{"formula": "β-Si3N4(0001) with 6.0 NH2 and 6.0 NH per nm²", "case": "band of the symmetric N-H stretch of weakly hydrogen-bonded NH2 bonded to Si (one mode per cell) at the reacting site before the step N-H* + SiHCl3 → N-SiHCl2* + HCl, 1.5 nm² cell", "xc": "PBEsol", "average length of the stretching bonds [Å]": 1.023}
{"formula": "antipolar orthorhombic (Pbca) HfO2 with Sc on 6.25% of the cation sites and compensating vacancies on 1.56% of the O sites", "case": "clamped to the polar phase's (111) plane at -2% biaxial strain, in its own lowest orientation, one quasi-random Hf30Sc2O63 cell", "xc": "HSE06 on r²SCAN+rVV10 geometries", "remark": "not checked against measurements", "HOMO offset relative to the polar Pca2_1 film, with levels aligned at the anions [eV]": -0.12, "conduction band edge relative to that of the polar Pca21 film, with levels aligned at the anions [eV]": 0.07}
{"formula": "Ta substituting for Al at the Σ3 (111)[1-10] symmetric tilt grain boundary in CsCl-type NiAl", "case": "3.52 solute atoms per nm²", "xc": "r²SCAN + Landauer transport", "remark": "this method missed its lab check on pure metals' clean boundaries; may not be converged", "excess specific resistance relative to the clean boundary [fΩ m²]": 0.846, "AR [fΩ m²]": 1.55, "average probability of electron reflection [%]": 62.5, "area-normalised Landauer conductance, G/A [×10¹⁵ S/m²]": 0.4045}
{"formula": "intermediate in the gas-phase ligand metathesis CoCl2 + Zn(C2H5)2 → Co(C2H5)Cl + Zn(C2H5)Cl", "case": "quartet, with both the old and the new bonds", "xc": "ωB97M-V//ωB97X-D3(BJ)", "remark": "not checked against measurements", "ΔH(298 K) relative to separated reactants [kJ mol⁻¹]": -86.5}
{"formula": "Ni3Al", "sg": "Pm-3m", "case": "interstitial S, under 1 bar of S2, if no compound forms", "xc": "PBEsol on rescaled r²SCAN geometries", "remark": "not checked against measurements; run without spin, though r2SCAN would give the crystal moments", "common logarithm of the equilibrium S-to-host atom ratio in solid solution at 100 °C": -6.8, "common logarithm of the equilibrium S-to-host atom ratio in solid solution at 400 °C": -6.5, "common logarithm of the equilibrium S-to-host atom ratio in solid solution at 800 °C": -6.3}
{"formula": "V2AlC", "sg": "P63/mmc", "case": "Ni on V's site", "xc": "r2SCAN", "local magnetic moment on Ni [Bohr magnetons]": 0, "defect relaxation volume [Å³]": -1.1, "closest Ni-C contact [Å]": 2.05, "closest Ni-Al contact [Å]": 2.64}
{"formula": "hydroxylated α-cristobalite SiO2(101) (single silanols, 4.9 OH/nm²)", "case": "band of the bend of CH bonded to two C and Ru (mixed with the C-C stretch of CH bonded to two C and Ru; the highest in wavenumber of 6 such; 2 modes per cell) at the reacting site after the step O-H* + RuCpEt(CO)2 → O-Ru(C5H5)(CO)2* + C2H6, 1.6 nm² cell", "xc": "PBEsol", "remark": "not checked against measurements; the product may have lower forms", "IIR per cell (E ⊥ surface) [km/mol]": 7.2}
{"formula": "gaseous Sn(SiH3)3", "case": "name: tris(silyl)tin", "xc": "binary-encounter-Bethe (BEB) theory on Hartree-Fock orbitals with an ωB97M-V threshold", "remark": "this method missed its lab check", "total electron-impact ionization cross section at the peak [Å²]": 17.8}
{"formula": "4H-carborundum", "case": "(Si_C + Ti_Si) complex, in its lowest form at each charge", "xc": "HSE06", "remark": "not checked against measurements", "ΔE^f (q = 0, hydrostatic, ΔV/V0 = -1.5%) [meV]": 407, "ΔE^f (q = 0, hydrostatic, ΔV/V0 = +1.5%) [meV]": -398, "change in defect formation energy at -2% biaxial strain in the (001) plane for charge state 0 [meV]": 1285, "change in defect formation energy at +2% biaxial strain in the (001) plane for charge state 0 [meV]": -1232, "change in defect formation energy at -1% strain under uniaxial stress along [100] for charge state 0, most favorable orientation [meV]": 246, "change in defect formation energy at +1% strain under uniaxial stress along [100] for charge state 0, most favorable orientation [meV]": -252}
{"formula": "cadmium(II) telluride (CdTe)", "case": "point defect I_Te, charge +1, atom: Cd with 3 Te at 2.79 to 2.80 Å and 1 I at 3.11 Å, 3.1 Å from the defect", "xc": "PBEsol ΔSCF on r²SCAN geometries", "remark": "such values missed their lab check, which had only other elements", "binding-energy shift of the Cd 3d photoemission peak from its position in the defect-free material [eV]": 0.48}
{"formula": "bare silicon (111) in the adatom and rest-atom (2×2) reconstruction", "case": "surface Si atom (bonded to 3 Si, and to Zr of the adsorbate; 0.3 Å above the adsorbate-free surface's top heavy atom) beside reacted ZrCl4 (split into Cl3Zr (on Si) and Cl (on Si)), coverage 0.65 per nm²", "xc": "r²SCAN ΔSCF on r²SCAN+rVV10 geometries", "remark": "its lab check passed, but had no case like this; the real surface's full reconstruction is left out; other products may be lower", "Si 2p3/2 core-level binding energy (CLBE, from the surface's pre-adsorption vacuum level, aligned to one measured peak) [eV]": 104.44, "Si 2p3/2 CLS relative to the substrate component [eV]": 0.36, "initial-state part of BE(Si 2p3/2) − BE(substrate Si 2p3/2) [eV]": 0.45, "core-hole screening contribution to the Si 2p3/2 BE shift relative to the substrate signal [eV]": -0.09}
{"formula": "rhenium (Re)", "sg": "P63/mmc, #194", "case": "suspended (0001)-oriented film, 2.23 nm in thickness,, 10 atomic layers, 300 K, current along [11-20]", "xc": "RPBE on rescaled r²SCAN geometries", "remark": "not checked against measurements", "Sharvin conductance per width GSh/W at a Fermi-level offset of -0.2 eV [G₀/nm]": 38.1, "Sharvin conductance per width GSh/W at a Fermi-level offset of -0.1 eV [G₀/nm]": 33.6, "Sharvin conductance per width GSh/W at a Fermi-level offset of +0.1 eV [G₀/nm]": 28.4, "Sharvin conductance per width GSh/W at a Fermi-level offset of +0.2 eV [G₀/nm]": 27.4}
{"formula": "COOH adsorbed on (211)-oriented rhodium after prior adsorption of 1.7 C₅H₅ groups per nm²", "case": "1.78 nm² cell", "xc": "rev-vdW-DF2", "remark": "this method missed its lab check on clean surfaces; the search may have missed a lower arrangement of the layer; the clean surface's cell may differ in width", "change in E_ads with respect to the pristine surface (positive = less strongly bound) [eV]": -0.10}
{"formula": "boron monoarsenide (BAs)", "sg": "F-43m, #216", "case": "under a constant hydrostatic tension of 2 GPa, in tension along [100], other stresses relaxed, stress and strain counted from the hydrostatic state", "xc": "r2SCAN", "ΔV/V0 at 30% tensile strain [%]": 28.9, "ΔV/V0 at 32.5% tensile strain [%]": 31.5, "ΔV/V0 at 35% tensile strain [%]": 34.1, "ΔV/V0 at 37.5% tensile strain [%]": 36.5}
{"formula": "amorphous InGaO_x (In/Ga = 1/2)", "case": "Ga atom (bonded to 4 O; 2.69 Å from the defect) at interstitial H (charge -1; as H on metal; nearest metals Ga at 1.6 Å, In at 2.5 Å, Ga at 2.7 Å, Ga at 2.8 Å and In at 3.5 Å)", "xc": "r2SCAN", "remark": "such values missed their lab check; a learned potential made the glass; usually not the lowest form at this charge; includes a lasting rearrangement of the glass", "⁷¹Ga C_Q [MHz]": 27.3, "electric field gradient asymmetry parameter": 0.46}
{"formula": "aluminium nitride (AlN)", "sg": "P63mc, #186", "case": "Al PKA, wurtzite structure, bonded to 4 N, 192-atom cell at 0 K, kicked about 3° off [000-1], 69° from pointing at a bonded neighbour, on a line that passes 0.2 Å from the N atom 3.1 Å ahead", "xc": "r²SCAN molecular dynamics", "remark": "not checked against measurements", "TDE for any surviving defect [eV]": 102, "threshold displacement energy for Frenkel pair formation (not necessarily involving the struck atom) [eV]": 102}